DFT results

According to DD-r2SCAN, the In_Ge-In_Ge associate in germanium (total magnetization (μB): 0 for q = 0, 1 for q = -1) (remark: the pair isn't bound at some charges; such values missed their lab check) has a PL band width W(0 K) for electron capture by the 0 state of 0.11 eV and an emission FWHM at 0 K for hole capture in charge state -1 of 0.08 eV.
According to rev-vdW-DF2, an ordered monolayer of the phosphonic acid C12H11O3P (R-PO(OH)2 → RPO3H* + H*, R = biphenyl-4-yl, H* on a surface anion) on bare rutile SnO2(110) (4.66 molecules per nm², 2 per cell) (remark: this kind of calculation missed its lab check; sensitive to the slab's thickness; such tilts were far too large; not every molecule is bonded to the surface; protons moved, so the layer isn't quite the equation's product) has an average tail tilt angle from the surface normal of 11.5 °.
At the PBEsol ΔSCF on r2SCAN+rVV10 geometries level, a C atom (bonded to 3 H and N) of intact adsorbed MeNH2 on (111) surface of iridium with 25% of its fcc hollows occupied by oxygen in a 2×2 superstructure (surface coverage 0.98 nm⁻²) (remark: its lab check passed, but had no case like this) shows a C 1s binding energy (referenced to the Fermi level, calibrated to one measured line) of 285.46 eV.
At the r2SCAN+rVV10//rev-vdW-DF2 level, adsorbed MoOCl4 on Mo(321) with preadsorbed CO at 7.2 per nm² (A = 1.11 nm²) (remark: the same calculation in rev-vdW-DF2 missed its lab check on clean surfaces; the layer rearranges into a higher form than its reference, and a lower one may exist; it may split as it lands) shows an adsorption energy, with more negative values meaning stronger binding of -4.86 eV and a ΔΔE_ads vs. clean surface (positive = weaker binding) of 2.73 eV.
At the r²SCAN level, gallium(III) antimonide in F-43m, #216 (tensile loading in the [211] direction, uniaxial stress state) shows a volume change at 1% tensile strain of 0.6 %, a volume change at 2.5% tensile strain of 1.4 %, a volume change at 5% tensile strain of 2.9 %, a volume change at 7.5% tensile strain of 4.4 %, a volume change at 10% tensile strain of 6.0 % and a volume change at 12.5% tensile strain of 7.5 %.
At the ωB97X-D3(BJ) level, the transition state of the gas-phase ligand exchange Cu(dmap)2 + SiH2I2 → Cu(dmap)I + SiH2IOCH(CH2N(CH3)2)(CH3) (doublet path; dmap: 1-dimethylamino-2-propoxide) shows a length of the Cu-O bond being cleaved of 2.06 Å, a Mayer bond order for the Cu-O bond being cleaved of 0.65, a length of the Si-I bond being cleaved of 2.73 Å, a Mayer bond order for the Si-I bond being cleaved of 0.69, a length of the developing copper–iodine bond of 2.67 Å and a Mayer bond order of the incipient Cu···I bond of 0.51.
According to r²SCAN, the Zr_Sc-Zr_Sc associate in cubic scandium sesquioxide (global-minimum configuration found for each charge state) (remark: the pair may not be bound; not checked against measurements) has an E(2+/0) - E_VBM of 3.94 eV, a pressure coefficient of ε(+2/0) − EV of 5 meV/GPa and a pressure coefficient of the (+2/0) transition level relative to the conduction band, as depth below the CBM of 3 meV/GPa.
According to RPBE, antimony cluster (n = 2) on a bare TaC(100) substrate (lowest-energy geometry found, no chemical reaction with the support) (remark: the same calculation in r2SCAN+rVV10 missed its lab check; the flat form may be barely stable, or a saddle) has a binding energy per atom relative to isolated adatoms (positive = bound) of -0.40 eV, a ΔE for detaching one adatom to infinite separation on the surface of -0.79 eV and a cohesive energy per atom of the adsorbed cluster, including its bonding to the surface, vs. free atoms (positive = bound) of 2.22 eV.
At the PBEsol ΔSCF on r2SCAN+rVV10 geometries level, a Cl atom (bonded to Hf of the surface) of reacted HfCl4 (split into Cl3Hf (on Hf and O) and Cl (on Hf)) on clean surface of HfO2 in the amorphous phase (surface coverage 0.84 nm⁻²) (remark: not checked against measurements; one small patch, and a learned potential made the glass; other products may be lower) shows a Cl 2p3/2 binding energy minus that of Cl bonded to Hf in gaseous HfCl4 of -2.96 eV.
At the r²SCAN level, an O atom (bonded to 3 Ga at 1.85 to 1.99 Å) in am-Ga2O3 (sample 7, generated by quenching, no defect introduced) (remark: such values missed their lab check; a learned potential made the glass) shows a NQCC C_Q for ¹⁷O of 5.06 MHz and an asymmetry parameter of the nuclear quadrupole interaction of 0.41.
At the HSE level, oxygen vacancy (V_O) close to the interface between amorphous La2O3 and amorphous HfO2 (distance to interface 1 = 2.3 Å, in a-La2O3, La coordination number 4) (remark: one site in one model; a metastable level; the glass itself may hold the carrier; includes a wider rearrangement of the stack; a lower structure may be missing; this method missed its lab check; includes rebonding) shows a vertical charge transition level above the VBM of amorphous La2O3 (charge +2 → +1) of 4.76 eV, a structural relaxation energy after vertical charging, q = +2 to q = +1 of 0.92 eV, a vertical charge transition level above the VBM of amorphous La2O3 (charge +1 → +2) of 2.66 eV, a structural relaxation energy after vertical charging, q = +1 to q = +2 of 1.18 eV and a ΔQ (+2/+1) of 8.6 amu^½ Å.
At the r2SCAN on PBEsol geometries level, the Ta vacancy at the 1/2⟨111⟩ edge dislocation in Ta in Im-3m (Burgers vector 1/2⟨111⟩, line along ⟨112⟩, glide plane (110), one defect per 8.0 Å of line) (remark: this method missed its lab check) shows a dislocation binding energy Eb (Eb > 0 means attraction) of 1.96 eV.
At the r2SCAN ΔSCF on r2SCAN+rVV10 geometries level, a Cl atom (in Cl3Nb; bonded to Nb, and to Si of the surface; Cl-Nb 2.54 Å, Cl-surface Si 2.28 Å) of reacted NbCl5 (split into Cl3Nb (on Ni and Si), Cl (on Si) and Cl (on Ni and Si)) on bare NiSi(010), in the setting Pnma, whose b is the shortest axis (coverage 0.89 per nm²) (remark: its lab check passed, but had no case like this; the thin slab distorts; the surface is metastable, as it has a lower form; other products may be lower) shows a Cl 2p3/2 binding energy (referenced to the Fermi level, calibrated to one measured line) of 198.87 eV.
At the PBEsol + Kubo-Greenwood level, a random distribution of Ni on the Ru sublattice of elemental ruthenium in P63/mmc, #194 (defect-to-lattice-site ratio 3.1:100, frozen ions, orientationally averaged) shows a ρ0 of 7.6 uOhm cm and a concentration-normalised residual resistivity of the defects of 2.4 μΩ cm per % of sites.
At the r2SCAN+rVV10 level, yttrium and tantalum co-doped Hf0.5Zr0.5O2, antipolar orthorhombic phase (Pbca), at 6.25% and 6.25% of cation sites, respectively (-2% biaxial strain relative to the polar phase's (001) plane, lowest-energy orientation for this phase, one Hf14Zr14Y2Ta2O64 SQS cell) shows an effective coordination number (ECN) of Y of 6.8, a mean bond length at Y sites of 2.263 Å, an effective coordination number (ECN) of Hf of 6.8, a mean bond length at Hf sites of 2.136 Å, an effective coordination number (ECN) of Zr of 6.8 and a mean bond length at Zr sites of 2.147 Å.
According to HSE, Sc_Si in sinoite (disilicon dinitride oxide) (total magnetization (μB): 2 for q = +1, 1 for q = 0) (remark: such values missed their lab check) has an effective phonon energy ħΩ in charge state +1, along the +1/0 configuration coordinate of 53 meV, a Franck–Condon shift dFC in charge state 0, from the geometry of charge state +1 of 0.97 eV, a Huang–Rhys factor in charge state 0, starting from the geometry of charge state +1 of 14, an effective phonon energy ħΩ in charge state 0, along the +1/0 configuration coordinate of 61 meV and a PL band width W(0 K) for electron capture by the +1 state of 0.64 eV.